First-principles data

| Crystal | Space group | System | Theory | Remark | Maximum S²σ/τ at 300 K [×10¹⁰ W/(m K² s)] | Maximum S²σ/τ at 600 K [×10¹⁰ W/(m K² s)] | Maximum S²σ/τ at 900 K [×10¹⁰ W/(m K² s)] |
|---|---|---|---|---|---|---|---|
| Ba3CaSb2O9 | No. 15 | n-type conduction | r²SCAN + spin-orbit coupling | - | 2.7 | 7.5 | 12 |
| vacancy-ordered double perovskite Cs2SnCl6 | No. 225 | holes | HSE06 + spin-orbit coupling | - | 21 | 31 | 36 |
| Ag2CdO4 | No. 88 | holes | r²SCAN + spin-orbit coupling | The undoped crystal's own electrons and holes change the coefficient by 10 μV/K or more up to 10¹⁹ per cm³ at 900 K, and the second set's often at heavier doping and lower temperature too. Those values, of which some even have their sign reversed, hang on the gap, and on giving electrons and holes the same relaxation time. r2SCAN usually makes a gap too narrow. HSE06 gives these bands a gap of 2.15 eV; The holes are so heavy that they may hop rather than move in bands, which the calculation assumes | 22 | 26 | 28 |
| CeHf3O8 | No. 1 | holes | HSE06 + spin-orbit coupling | - | 9.6 | 24 | 31 |